Calculated properties

## monoclinic Cd2ZnHgSSe3 [Pm]
Stillinger-Weber (force field) results
GH: 29.54 GPa
E_VRH: 75.96 GPa
max. Γ phonon freq. (computed cell): 409.7 1/cm
ΔE_mix vs. Pm Cd2Hg2SSe3 and Pm Cd2Zn2SSe3: 0.820 meV atom⁻¹
Poisson's ratio νH in the Hill approximation: 0.286
longitudinal sound velocity vl (polycrystalline): 4.008 km s⁻¹

## monoclinic Pd2Ni5IrSi8 [Cm]
MACE-MPA-0 (machine-learned potential) results
GH: 71.24 GPa
E_VRH: 186.4 GPa
max. Γ phonon freq. (computed cell): 378.0 1/cm
ΔE_mix vs. Pm PdNi3Si4 and Pm PdIr3Si4: 1.952 meV atom⁻¹